First-principles data

crystal  space group  case  functional  result
Mo3S4Se2  #156  -  PBEsol+DMFT  long-time d-shell moment in the paramagnet (maximum over sites) 0.105 Bohr magnetons; largest instantaneous d-shell magnetic moment 1.778 Bohr magnetons; quasiparticle mass renormalization 1.103
Ta4MoC4  #87  -  PBEsol+DMFT  long-time d-shell moment in the paramagnet (maximum over sites) 0.085 Bohr magnetons; largest instantaneous d-shell magnetic moment 1.737 Bohr magnetons; quasiparticle mass renormalization 1.047
Ta2W2MoN5  P3m1  +0.8% uniaxial strain along [0001]  PBEsol+DMFT  long-time d-shell moment in the paramagnet (maximum over sites) 0.135 Bohr magnetons; largest instantaneous d-shell magnetic moment 1.706 Bohr magnetons; quasiparticle mass renormalization 1.047
Ag4Au2TaNbSe3S5  #6  -  PBEsol+DMFT  long-time d-shell moment in the paramagnet (maximum over sites) 0.049 Bohr magnetons; largest instantaneous d-shell magnetic moment 1.674 Bohr magnetons
CuGaC4N4  #215  -0.75% [111] uniaxial strain  PBEsol+DMFT  long-time d-shell moment in the paramagnet (maximum over sites) 0.006 Bohr magnetons; largest instantaneous d-shell magnetic moment 0.353 Bohr magnetons
Nb2Pt  #140  -  PBEsol+DMFT  long-time d-shell moment in the paramagnet (maximum over sites) 0.120 Bohr magnetons; largest instantaneous d-shell magnetic moment 1.749 Bohr magnetons; quasiparticle mass renormalization 1.115
Mo3S5Te  P31m  -  PBEsol+DMFT  long-time d-shell moment in the paramagnet (maximum over sites) 0.077 Bohr magnetons; largest instantaneous d-shell magnetic moment 1.727 Bohr magnetons
RhZn2Ga  #194  -  PBEsol+DMFT  long-time d-shell moment in the paramagnet (maximum over sites) 0.034 Bohr magnetons; largest instantaneous d-shell magnetic moment 1.061 Bohr magnetons; quasiparticle mass renormalization 1.034
MgMnCo2  #123  -1.5% (001) biaxial strain  PBEsol+DMFT  long-time d-shell moment in the paramagnet (maximum over sites) 2.717 Bohr magnetons; largest instantaneous d-shell magnetic moment 3.095 Bohr magnetons
ZrVS3Se  #156  lattice parameters set to ZrSnS3Se values  PBEsol+DMFT  long-time d-shell moment in the paramagnet (maximum over sites) 1.195 Bohr magnetons; largest instantaneous d-shell magnetic moment 2.018 Bohr magnetons; quasiparticle mass renormalization 2.175
MgNi2O3  #12  -  PBEsol+DMFT  long-time d-shell moment in the paramagnet (maximum over sites) 1.878 Bohr magnetons; largest instantaneous d-shell magnetic moment 1.908 Bohr magnetons
Ta2V2Si4SbP3  #107  -  PBEsol+DMFT  long-time d-shell moment in the paramagnet (maximum over sites) 0.114 Bohr magnetons; largest instantaneous d-shell magnetic moment 1.801 Bohr magnetons; quasiparticle mass renormalization 1.101
PdCoO2 delafossite  -  ε_biax = +1.6% in the (10-10) plane, all other strains zero  PBEsol+DMFT  long-time d-shell moment in the paramagnet (maximum over sites) 0.105 Bohr magnetons; largest instantaneous d-shell magnetic moment 1.045 Bohr magnetons; quasiparticle mass renormalization 1.286
Pd3In  #221  -  PBEsol+DMFT  long-time d-shell moment in the paramagnet (maximum over sites) 0.027 Bohr magnetons; largest instantaneous d-shell magnetic moment 0.672 Bohr magnetons; quasiparticle mass renormalization 1.053
B2 RhZr  -  -  PBEsol+DMFT  long-time d-shell moment in the paramagnet (maximum over sites) 0.082 Bohr magnetons; largest instantaneous d-shell magnetic moment 1.229 Bohr magnetons; quasiparticle mass renormalization 1.070
Mn9Co2Pt  P-3m1  -  PBEsol+DMFT  long-time d-shell moment in the paramagnet (maximum over sites) 0.823 Bohr magnetons; largest instantaneous d-shell magnetic moment 2.211 Bohr magnetons; quasiparticle mass renormalization 1.917
Pt2Rh  I4/mmm  -  PBEsol+DMFT  long-time d-shell moment in the paramagnet (maximum over sites) 0.259 Bohr magnetons; largest instantaneous d-shell magnetic moment 1.302 Bohr magnetons; quasiparticle mass renormalization 1.140
beta-titanium tribromide  -  -  PBEsol+DMFT  long-time d-shell moment in the paramagnet (maximum over sites) 0.514 Bohr magnetons; largest instantaneous d-shell magnetic moment 1.445 Bohr magnetons; quasiparticle mass renormalization 1.531
SrRu2S4O2  #5  -  PBEsol+DMFT  long-time d-shell moment in the paramagnet (maximum over sites) 0.213 Bohr magnetons; largest instantaneous d-shell magnetic moment 1.645 Bohr magnetons; quasiparticle mass renormalization 1.172
ilmenite-type sodium niobate  -  -  PBEsol+DMFT  long-time d-shell moment in the paramagnet (maximum over sites) 0.000 Bohr magnetons; largest instantaneous d-shell magnetic moment 1.363 Bohr magnetons
MgCoGe  #129  -0.75% (001) biaxial strain  PBEsol+DMFT  long-time d-shell moment in the paramagnet (maximum over sites) 0.152 Bohr magnetons; largest instantaneous d-shell magnetic moment 1.369 Bohr magnetons; quasiparticle mass renormalization 1.276
VAlB  #63  -  PBEsol+DMFT  long-time d-shell moment in the paramagnet (maximum over sites) 0.236 Bohr magnetons; largest instantaneous d-shell magnetic moment 1.817 Bohr magnetons; quasiparticle mass renormalization 1.242
Lu3FeSb  #123  lattice parameters set to La3FeSb values  PBEsol+DMFT  long-time d-shell moment in the paramagnet (maximum over sites) 0.447 Bohr magnetons; largest instantaneous d-shell magnetic moment 1.723 Bohr magnetons; quasiparticle mass renormalization 1.246
Nb2WAu2  #139  -  PBEsol+DMFT  long-time d-shell moment in the paramagnet (maximum over sites) 0.082 Bohr magnetons; largest instantaneous d-shell magnetic moment 1.741 Bohr magnetons; quasiparticle mass renormalization 1.078